Computed values

At the PET-OMat-S (machine-learned potential) level, Hf2Au2In (space group P42/mnm) shows a frequency of the lowest Γ-point optical mode (negative values denote imaginary frequencies) of 47.97 1/cm.
At the PBEsol level, the (001) surface of NiFe2Se4 (space group C2/m) (15.6 Å film) shows an E_vac − EF of 4.91 eV.
According to LDA, the (110) surface of TiRhCoSn (space group F-43m) (4.4 Å film) (remark: not the ground state) has an E_vac − EF of 4.13 eV.
According to r2SCAN+D3(BJ)-ATM+SOC, the (311) surface of L12 Pt3Sn (space group Pm-3m) (6.0 Å film) has an E_vac − EF of 4.94 eV.
At the PBEsol level, a neutral O interstitial in SnSi11 (space group P31m) (36-atom cell) shows a greatest distance moved by any host atom of 0.434 Å.
At the PET-OMat-S (machine-learned potential) level, tungsten incorporated on the titanium sublattice in ZrTi2Mo (space group P4/mmm) (1 in every 16 substituted) shows a substitution energy E_sub of 0.05 eV.
At the r2SCAN level, the (11-20) Pt3Pd2Zn4 surface (space group P-3m1) (d_slab = 4.3 Å) shows an E_vac − EF of 4.89 eV.
According to MACE-MPA-0 (machine-learned potential), V2SnO6 (space group Cm) has a volume of 11.8 Å3/atom.
According to PET-OMAD-S (machine-learned potential), IrBiTe (space group P213) has a volume of 23.2 Å3/atom.
At the r2SCAN+SOC level, Yb2Pd2In (space group P4/mbm) shows a DOS within ~0.4 eV of EF of 4.003 states/eV per atom.
According to LDA, S substituting for O (site 1 of 3) in MgO (space group Ibam) (1 in 24) (remark: doubtful: it includes the strain energy of another functional's geometry) has a substitution energy E_sub of 4.93 eV.
According to r2SCAN, a neutral interstitial hydrogen atom in Ba2Ag2SeTeF2 (space group P4mm) (32 atoms per supercell) has a total magnetization of the cell of 1 Bohr magnetons and a largest atomic spin magnetic moment of 0.350 Bohr magnetons.